First-principles data

| Formula | Functional | Remark | Thermochemical reaction threshold ΔE(0 K) [eV] |
|---|---|---|---|
| gas-phase dissociative ionization e⁻ + Nb(SiMe3)Cl4 → Nb(SiMe3)Cl3⁺ + Cl + 2 e⁻ | r2SCAN-D4//ωB97X-D3(BJ) | not checked against measurements; a ground state's spin is unsure | 10.53 |
| gas-phase DI channel e⁻ + WFCl4 → 2e⁻ + WFCl3⁺ + Cl | CCSD(T)//ωB97X-D3(BJ) | not checked against measurements | 11.23 |
| gas-phase dissociative ionization e⁻ + Co(CO)2(NO)(PMe3) → Co(CO)2(PMe3)⁺ + NO + 2 e⁻ | PBE0-D3(BJ)//ωB97X-D3(BJ) | not checked against measurements | 8.02 |
| gas-phase dissociative electron attachment e⁻ + La(vinyl)3 → La(vinyl)2 + C2H3⁻ | CCSD(T)//ωB97X-D3(BJ) | not checked against measurements | 2.67 |